Computed values

HSE06 predicts that the (110) surface of FeIr8 (I4/mmm) (11.4 Å film) has a near-Fermi-level density of states (DOS, window half-width ≈ 0.2 eV) of 0.663 states/eV per atom, a degree of spin polarisation around E$_{F}$ of -15.98 % and a largest single-site spin moment (m$_{max}$) of 3.587 μB.

HSEsol gives a (100)-oriented surface of Cu-Zn compound Cu$_{2}$Zn$_{3}$ (Fdd2) (6.5 Å film) (remark: doubtful: the cells may differ in a second way, such as a distortion that only some of them made, so their differences needn't come from the stated change) a near-Fermi-level density of states (DOS, window half-width ≈ 0.2 eV) of 0.295 states/eV per atom.

HSE12+SOC predicts that InBi (P4/nmm) has a near-Fermi-level density of states (DOS, window half-width ≈ 0.2 eV) of 0.146 states/eV per atom.

HSE06 gives the (10-11) surface of AlB2-type CrB2 (P6/mmm) (3.9 Å film) a near-Fermi-level density of states (DOS, window half-width ≈ 0.2 eV) of 0.186 states/eV per atom, a degree of spin polarisation around E$_{F}$ of 19.42 % and a largest single-site spin moment (m$_{max}$) of 1.984 μB.

HSEsol gives a (110)-oriented surface of Rh-Ni-Al compound RhNi$_{3}$Al$_{4}$ (P4/mmm) (10.2 Å film) a near-Fermi-level density of states (DOS, window half-width ≈ 0.2 eV) of 0.350 states/eV per atom.

r²SCAN predicts that the Ca-Pd-Zn compound CaPd$_{2}$Zn$_{2}$ (I4/mmm) has a near-Fermi-level density of states (DOS, window half-width ≈ 0.2 eV) of 0.318 states/eV per atom.

HSE06 gives a (100)-oriented surface of Nb$_{2}$NiGe$_{2}$ (niobium nickel germanide) (C2/m) (12.8 Å film) a near-Fermi-level density of states (DOS, window half-width ≈ 0.2 eV) of 0.331 states/eV per atom.

r²SCAN gives a (101)-oriented surface of W-Mo compound W$_{6}$Mo (I4/mmm) (9.4 Å film) a near-Fermi-level density of states (DOS, window half-width ≈ 0.2 eV) of 0.728 states/eV per atom.

optPBE-vdW predicts that a (10$\bar{1}$0)-oriented surface of Mg-Y-Rh-Pd compound Mg$_{3}$Y$_{3}$RhPd$_{2}$ (P$\bar{6}$2m) (19.0 Å film) has a near-Fermi-level density of states (DOS, window half-width ≈ 0.2 eV) of 0.737 states/eV per atom.

GGA-PBEsol gives the (11-20) surface of Ti4InSiC2 (P-6m2) (7.7 Å film) a near-Fermi-level density of states (DOS, window half-width ≈ 0.2 eV) of 0.593 states/eV per atom.

HSE06 predicts that a (010)-oriented surface of Sr-Cu compound Sr$_{2}$Cu (C2/m) (4.3 Å film) (remark: doubtful) has a near-Fermi-level density of states (DOS, window half-width ≈ 0.2 eV) of 0.610 states/eV per atom.

GGA-PBEsol gives the (111) surface of PdZn3 (Pm-3m) (4.4 Å film) (remark: doubtful) a near-Fermi-level density of states (DOS, window half-width ≈ 0.2 eV) of 0.448 states/eV per atom.